Zn₂Ag₂Sr [P4/nmm, No. 129] by DFT-r2SCAN → plasma frequency 5.56 eV, rms electron group velocity at E_F 7.57 ×10⁵ m/s, electrical resistivity times electron MFP 12.9 ×10⁻¹⁶ Ω m², smallest intraband plasma frequency 4.62 eV, max. plasma freq. 5.98 eV, best-axis ρλ 10.9 ×10⁻¹⁶ Ω m²
Fe₄NbTi₃ [P4/mmm, No. 123] by DFT-r2SCAN → ⟨q_Bader⟩(Ti) 1.21 e, ⟨q_Bader⟩(Nb) 0.77 e, ⟨q_Bader⟩(Fe) -1.10 e